Simulation summary

## zincblende GaAs [F-43m, cubic], tellurium substitutional on arsenic next to antisite gallium on the arsenic sublattice, charge 0, spin 1/2, about Cs symmetry, nucleus: Ga with 3 As at 2.45 to 2.47 Å and 1 Ga at 2.56 Å, 2.56 Å from the atom with the most spin
PBEsol on HSE06 geometries results
remark: the isotropic part lacks core polarization
isotropic hf interaction constant a of ⁶⁹Ga: 371 MHz
axial hyperfine coupling constant b of ⁶⁹Ga (with A∥ = a + 2b): 50.3 MHz

## β-Ga2O3 [C2/m, monoclinic], zinc substitutional on gallium next to an aluminum substitutional on gallium, charge 0, spin 1/2, on the Ga site with 4 O at a mean 1.84 Å and the Ga site with 6 O at a mean 2.00 Å, about C1 symmetry, nucleus: Ga with 4 O at 1.81 to 1.91 Å, 1.91 Å from the atom with the most spin
DFT-HSE06 results
remark: the isotropic part lacks core polarization
isotropic hf interaction constant a of ⁶⁹Ga: -65.3 MHz
axial hyperfine coupling constant b of ⁶⁹Ga (with A∥ = a + 2b): -1.14 MHz

## hexagonal GaN, manganese substitutional on gallium next to a cadmium substitutional on gallium, charge +1, spin 1, about Cs symmetry, nucleus: Ga with 4 N at 1.92 to 2.01 Å, 3.22 Å from the atom with the most spin, mean of 2 alike
DD-PBE0 on HSE06 geometries results
remark: the isotropic part lacks core polarization
isotropic hf interaction constant a of ⁶⁹Ga: 25.3 MHz
axial hyperfine coupling constant b of ⁶⁹Ga (with A∥ = a + 2b): 2.19 MHz

## zinc-blende GaP [F-43m], P on Ga's site, charge +1, spin 1/2, about C3v symmetry, nucleus: Ga with 4 P at 2.36 to 2.37 Å, 9.86 Å from the atom with the most spin, mean of 3 alike
r²SCAN on HSE06 geometries results
remark: the isotropic part lacks core polarization; in a test radical the isotropic part was over 25% off the all-electron value
isotropic hf interaction constant a of ⁶⁹Ga: 18.6 MHz
axial hyperfine coupling constant b of ⁶⁹Ga (with A∥ = a + 2b): 0.83 MHz